B3LYP-D4/C-PCM with no outer waters predicts that [ReOF5(H2O)](aq) (pentagonal-bipyramidal geometry, singlet state) has a distance from the most positive H to its bonded O atom of 0.978 angstrom, a zero-point energy (ZPE) of 108.1 kJ/mol and a CN(Re) of 7.

HISS predicts that an As dangling bond (backed by two Ga) with added Cl near the interface of Al2O3 on As-terminated GaAs(001) (0.7 Å below the upper Al2O3/As-terminated GaAs(001) interface (interface 1), in the GaAs) (remark: one site in one model; the site was built around H, so may be tight; a lower structure may be missing; the passivant doesn't stay bonded at the defect; the defect moves or rebonds away from this site; not checked against measurements) has a detachment energy of chlorine as a free atom, with the charge state staying at 0 of 3.92 eV, a binding energy with respect to free atomic chlorine (positive if favorable) for a Fermi level at the GaAs valence band edge of 2.71 eV, a Cl binding energy Eb (free-atom reference, positive if bound, EF at GaAs midgap) of 3.52 eV and a binding energy relative to an isolated Cl atom with the Fermi level at the conduction band minimum of GaAs (positive = bound) of 3.15 eV.

r2SCAN+rVV10 predicts that the band of the torsion of OH bonded to Si (mixed with the symmetric N-C stretch of CH3 bonded to N; the higher in wavenumber of 2 such; one mode per cell) at the reacting site after the step O-H* + SiMe2(NMe2)2 → O-SiMe(NMe2)2* + CH4 on amorphous SiO2 slab bearing 4.1 OH per square nanometer of surface (1.5 nm² surface cell) (remark: one small patch, and a learned potential made the glass; the product may have lower forms) has a proportion of the band due to the named motion of 59 %.

LDA on r2SCAN+rVV10 geometries gives a free-standing (101) film of 8 cation layers cut from polar orthorhombic (Pca21) Hf0.5Zr0.5O2 (polar axis c, Hf and Zr in alternate planes, with 1 H2O taken up on each face per 37 Å² cell) (remark: not checked against measurements) a bulk energy of the parent phase with respect to monoclinic P21/c bulk of 43.3 meV per cation.

B3LYP-D4/C-PCM gives the intermediate in the aqueous cleavage of the Si-O bond of Si(OH)3-OSi(OH)3 (a cluster model of SiO2) by OH⁻ (2 further explicit waters, etchant at 1 mol/L, associative path; at this point: adduct) a Si–O distance to the leaving group of 1.753 angstrom.

r2SCAN+rVV10 gives the band of the Si-Cl stretch of Cl bonded to Si (mixed with the antisymmetric Si-C stretch of C bonded to four Si; skeletal bend at C bonded to four Si; the higher in wavenumber of 2 such; one mode per cell) at the reacting site after the step SiH2Cl2(g) → SiH2Cl* + Cl* (at the two atoms of one dimer (bare Si and bare C)) on Si (001) (2×1 phase, H-capped elsewhere) (2.4 nm² surface cell) (remark: not checked against measurements; this method's intensities are noisy on Si and Ge, and weak ones by twofold or more; the product may have lower forms) an infrared intensity per cell for polarization perpendicular to the surface of 36 km/mol.

DD-PBE0 on HSE06 geometries predicts that Mn on the Si site in 4H-silicon carbide (4H polytype, charge +1, spin 1, on the hexagonal site of Si, about C3v symmetry, nucleus: Mn with 4 C at 1.91 to 1.92 Å, part of the defect and with the most spin) (remark: not checked against measurements; may be spin-contaminated) has a ⁵⁵Mn quadrupole coupling constant CQ of 2.03 MHz.

r²SCAN gives V_O defect in amorphous In-Ga-Zn oxide, In/Ga/Zn = 3/2/1 (averaged over O sites with 3 In + 1 Zn neighbours) (remark: a learned potential made the glass; not checked against measurements) an energy relative to the average O site, charge +2 of -0.08 eV.